Crystal & Space group & Functional & Remark & E_f [eV/atom] \\
\hline
hexagonal HfZr₃ & #187 & RPBE & - & 0.00 \\
orthorhombic ScTaSn₂ & #31 & PW91 & doubtful: it includes the strain energy of another functional's geometry & -0.06 \\
tetragonal SrAl₂TiO₆ & #121 & SevenNet-l3i5 (machine-learned potential) & - & -2.80 \\
trigonal Pt₂Cu₃ & #164 & SevenNet-0 (machine-learned potential) & - & 0.09 \\
trigonal Al₃AsP₂ & #156 & DFT-r2SCAN & - & -0.70 \\
Mn2PI & R-3m & MACE-MPA-0 (machine-learned potential) & - & -0.20 \\
RuWO5 & Amm2 & r²SCAN+rVV10 & doubtful: it includes the strain energy of another functional's geometry & -1.70 \\
monoclinic Cs₆ZnSnSe₆ & #8 & DFT-PBE & doubtful: it includes the strain energy of another functional's geometry & -1.03 \\